Formula & Symmetry & Functional & Result & lab value \\
\hline
PbTa2O6 & R-3m & r²SCANh & high-frequency dielectric constant 5.08; lowest zone-center optical phonon frequency -46 cm-1; maximum zone-center phonon frequency with LO-TO splitting 946 cm-1 & - \\
CdTiO3 & Pna21 & r²SCANh & high-frequency dielectric constant 5.68; lowest zone-center optical phonon frequency 85 cm-1; maximum zone-center phonon frequency with LO-TO splitting 804 cm-1 & - \\
Rb4LiSn8TeBr3Cl16 & P1 & HSEsol & high-frequency dielectric constant 3.82; lowest zone-center optical phonon frequency 23 cm-1; maximum zone-center phonon frequency with LO-TO splitting 413 cm-1 & - \\
Li5Al3B2Te10 & I-4 & B3LYP & high-frequency dielectric constant 5.85; lowest zone-center optical phonon frequency 46 cm-1; maximum zone-center phonon frequency with LO-TO splitting 498 cm-1 & - \\
CuBe4O5 & C2 & HSE06, on the structure from r²SCAN+U & high-frequency dielectric constant 3.54 & - \\
Rb3Ba2WReSiO12 & P-1 & r²SCAN0 & high-frequency dielectric constant 2.46; lowest zone-center optical phonon frequency 28 cm-1; maximum zone-center phonon frequency with LO-TO splitting 1057 cm-1 & - \\
Cr2Ti2O7 & P-1 & HSEsol & high-frequency dielectric constant 5.34; lowest zone-center optical phonon frequency 160 cm-1; maximum zone-center phonon frequency with LO-TO splitting 903 cm-1; static birefringence 1.13; wavenumber of the lowest infrared-active vibration 179 cm-1 & - \\
Ba3Zn7O10 & Pnnm & r²SCAN & high-frequency dielectric constant 4.23; lowest zone-center optical phonon frequency 13 cm-1; maximum zone-center phonon frequency with LO-TO splitting 660 cm-1; mean infrared-active phonon frequency 177 cm-1 & - \\
ZnMo3Se4 & P1 & r²SCANh & high-frequency dielectric constant 12.34; lowest zone-center optical phonon frequency 61 cm-1; maximum zone-center phonon frequency with LO-TO splitting 324 cm-1 & - \\
La4Ti3O12 & R-3 & r²SCAN & high-frequency dielectric constant 5.50; lowest zone-center optical phonon frequency 86 cm-1; maximum zone-center phonon frequency with LO-TO splitting 756 cm-1; mean infrared-active phonon frequency 131 cm-1 & - \\
rhombohedral BiFeO3 & - & PBEsol+U & high-frequency dielectric constant 8.37; lowest zone-center optical phonon frequency 86 cm-1; maximum zone-center phonon frequency with LO-TO splitting 620 cm-1; mean infrared-active phonon frequency 151 cm-1 & - \\
ordered Mg0.125Cd0.875Te & F-43m & r²SCAN & high-frequency dielectric constant 7.08 & - \\
TmY7Ac8O24 & P1 & r²SCAN & high-frequency dielectric constant 4.11; lowest zone-center optical phonon frequency 38 cm-1; maximum zone-center phonon frequency with LO-TO splitting 600 cm-1; mean infrared-active phonon frequency 84 cm-1 & - \\
anatase HfO2 & - & PBE0 & high-frequency dielectric constant 3.61; lowest zone-center optical phonon frequency 118 cm-1; maximum zone-center phonon frequency with LO-TO splitting 777 cm-1 & HfO2 (phase not stated): electronic permittivity 4 (refractive index squared) \\
PbGeTe2 & R3m & r²SCAN & high-frequency dielectric constant 30.64 & - \\
cubic pyrochlore Bi2Ti2O7 & - & HSE & high-frequency dielectric constant 6.63; lowest zone-center optical phonon frequency -133 cm-1; maximum zone-center phonon frequency with LO-TO splitting 757 cm-1 & - \\
YTiTaO6 & Cm & r²SCANh & high-frequency dielectric constant 4.15; lowest zone-center optical phonon frequency 113 cm-1; maximum zone-center phonon frequency with LO-TO splitting 859 cm-1 & - \\
BaCO3 & Pmmn & HSE & high-frequency dielectric constant 2.93; lowest zone-center optical phonon frequency 45 cm-1; maximum zone-center phonon frequency with LO-TO splitting 1578 cm-1 & - \\
Cs5Ta2Nb3O10F10 & Cm & r²SCAN & high-frequency dielectric constant 3.23; lowest zone-center optical phonon frequency 25 cm-1; maximum zone-center phonon frequency with LO-TO splitting 949 cm-1; mean infrared-active phonon frequency 84 cm-1 & - \\
Li2Lu2CO2 & R-3m & r²SCAN & high-frequency dielectric constant 8.48; lowest zone-center optical phonon frequency 103 cm-1; maximum zone-center phonon frequency with LO-TO splitting 695 cm-1; wavenumber of the lowest infrared-active vibration 130 cm-1; static birefringence 4.76 & - \\
CaTa3ON5 & P31 & HSE & high-frequency dielectric constant 7.92; lowest zone-center optical phonon frequency 61 cm-1; maximum zone-center phonon frequency with LO-TO splitting 927 cm-1 & - \\
LiErMgWN4 & Pc & r²SCAN & high-frequency dielectric constant 5.26; lowest zone-center optical phonon frequency 82 cm-1; maximum zone-center phonon frequency with LO-TO splitting 894 cm-1; mean infrared-active phonon frequency 303 cm-1 & - \\
CsRbLuGaO4 & Pca21 & r²SCANh & high-frequency dielectric constant 3.00 & - \\
BaTeO3 & R3c & r²SCAN & high-frequency dielectric constant 4.03; lowest zone-center optical phonon frequency 58 cm-1; maximum zone-center phonon frequency with LO-TO splitting 734 cm-1; mean infrared-active phonon frequency 116 cm-1 & - \\
Cu2SiO3 & Pmmn & r²SCAN+U & high-frequency dielectric constant 5.43 & - \\
CaHgTi2O6 & Cmcm & r²SCANh & high-frequency dielectric constant 6.02; lowest zone-center optical phonon frequency -91 cm-1; maximum zone-center phonon frequency with LO-TO splitting 811 cm-1 & - \\
NaScTi2O6 & R-3 & PBE0 & high-frequency dielectric constant 3.52; maximum zone-center phonon frequency with LO-TO splitting 793 cm-1 & - \\
LiAlTiO4 & Pnma & r²SCANh & high-frequency dielectric constant 4.08; lowest zone-center optical phonon frequency 125 cm-1; maximum zone-center phonon frequency with LO-TO splitting 901 cm-1 & - \\
Na2Gd3VW4O20 & I-4 & HSE06, on the structure from r²SCAN & high-frequency dielectric constant 3.81 & - \\
c-BN & - & r²SCAN & high-frequency dielectric constant 4.45; lowest zone-center optical phonon frequency 1044 cm-1; maximum zone-center phonon frequency with LO-TO splitting 1302 cm-1; mean infrared-active phonon frequency 1044 cm-1 & electronic permittivity 4.5 (zincblende) \\
FeTi6SbO16 & C2/m & PBEsol+U, on the structure from r²SCAN & high-frequency dielectric constant 7.28 & - \\
galena (PbS) & Fm-3m & HSEsol & high-frequency dielectric constant 14.64; lowest zone-center optical phonon frequency 59 cm-1; maximum zone-center phonon frequency with LO-TO splitting 227 cm-1 & electronic permittivity 18.4 (rock-salt) \\